| crystal | space group | theory | result |
|---|---|---|---|
| InPd6Sr2Sb | C2/m | r2SCAN | number of electrons in occupied 5s states per Sb atom 1.6; antimony 5s band centre (filled states only, Fermi level at zero) -10.20 eV; number of electrons in occupied 5p states per Sb atom 3.6; antimony 5p band centre (filled states only, Fermi level at zero) -3.54 eV |
| AgPd10Mg6 | P-31m | r2SCAN | CIE L* 81; CIELAB a* 1; CIELAB b* 4; chroma C* 4 |
| HgCs4As2 | R-3m | r2SCAN+rVV10 | atomic volume 46.3 A^3/atom |
| CeHgBr6 | P-31m | r2SCAN+rVV10 shifted to the HSE06 gap | n∞ 2.12; clamped-ion dielectric permittivity ε(∞) 4.48; n at 589 nm 2.34; static electronic birefringence 0.106; birefringence at 589 nm 0.178; optical absorption edge at 1 μm⁻¹ (direct transitions only) 2.39 eV |